Computed values

## the reaction ZrCp2Cl2* + Al(CH3)2* → ZrCp2Cl* + Al(CH3)2Cl* on Al-terminated D023-ZrAl3(110)
optB88-vdW//rev-vdW-DF2 results
remark: the same calculation in rev-vdW-DF2 missed its lab check; only an estimate, as no saddle converged
E_TS − E_IS, with the reactants adsorbed separately as the initial state: 0.48 eV

## reaction Mo(CH2CHCH2)Cp(CO)2* + O* → Mo(cyclo[CCHCHCHCH])(CH2CHCH2)(CO)2* + OH* on Mo(110) precovered with 4.6 O per nm², 1.75 nm² of surface per periodic cell
optB88-vdW//rev-vdW-DF2 results
remark: the same calculation in rev-vdW-DF2 missed its lab check on clean surfaces' barriers; the barrier may be too high, as the path starts above the reactants' lowest state
E_TS − E_IS, with the reactants adsorbed separately as the initial state: 2.31 eV

## *Hf(NH)I₂ + *H → *Hf(NH)I + *HI on the mixed Hf/N-terminated HfN(100) surface
r2SCAN+rVV10//rev-vdW-DF2 results
remark: the same calculation in rev-vdW-DF2 missed its lab check; a lower minimum lies just before the saddle; the saddle is mainly another motion than the bond's breaking; a reactant or product has no intact minimum
E_TS − E_IS, with the reactants adsorbed separately as the initial state: 3.43 eV

## surface step CH₂CH₂CO* + O* → CHCH₂CO* + OH* on the (100) face of iridium
r2SCAN+rVV10//rev-vdW-DF2 results
remark: the same calculation in rev-vdW-DF2 missed its lab check
E_TS − E_IS, with the reactants adsorbed separately as the initial state: 0.94 eV

## the reaction CH3CH* + O* → CH3C* + OH* on Rh(100)
r2SCAN+rVV10//rev-vdW-DF2 results
remark: the same calculation in rev-vdW-DF2 missed its lab check
E_TS − E_IS, with the reactants adsorbed separately as the initial state: 0.80 eV

## the reaction Ru(cod)(CO)3* + O* → Ru(cod)(CO)2* + CO2* on Ru(0001) precovered with 7.5 O per nm², 1.59 nm² cell, cod: 1,5-cyclooctadiene
RPBE//rev-vdW-DF2 results
remark: a ligand is bound by another atom than usual; the barrier may be too low, as DFT didn't follow the whole path; DFT didn't follow the whole path
E_TS − E_IS, with the reactants adsorbed separately as the initial state: 1.94 eV

## reaction Cu(iPr-amd)* + H* → Cu* + HiPr-amd* on Al/Cu-terminated η2-CuAl(001) (axes b < c < a), HiPr-amd: N,N'-diisopropylacetamidine, iPr-amd: N,N'-diisopropylacetamidinate
rev-vdW-DF2 results
remark: this method missed its lab check
E_TS − E_IS, with the reactants adsorbed separately as the initial state: 1.36 eV

## the reaction CCHCHCHO* + O* → CCHCHCO* + OH* on Pt(111)
optB88-vdW//rev-vdW-DF2 results
remark: the same calculation in rev-vdW-DF2 missed its lab check
E_TS − E_IS, with the reactants adsorbed separately as the initial state: 1.10 eV

## Al(CH₃CH(CH₂)CH₃)(ads) + H(ads) → Al(ads) + CH₃CH(CH₃)CH₃(ads) on Ni₂Al₃(101̄1) (Al termination)
r2SCAN+rVV10//rev-vdW-DF2 results
remark: the same calculation in rev-vdW-DF2 missed its lab check
E_TS − E_IS, with the reactants adsorbed separately as the initial state: 1.91 eV

## the reaction H2* + Br* → HBr* + H* on Si-terminated Mo5Si3(110)
r2SCAN+rVV10//rev-vdW-DF2 results
remark: the same calculation in rev-vdW-DF2 missed its lab check; DFT didn't follow the whole path
E_TS − E_IS, with the reactants adsorbed separately as the initial state: 1.53 eV

## reaction TiCpCl3* + Si* → TiCpCl2* + SiCl* on Si/Ti-terminated C54-TiSi2(131) (axes a < b < c)
rev-vdW-DF2 results
remark: this method missed its lab check; the barrier may be too low, as DFT didn't follow the whole path
E_TS − E_IS, with the reactants adsorbed separately as the initial state: 0.63 eV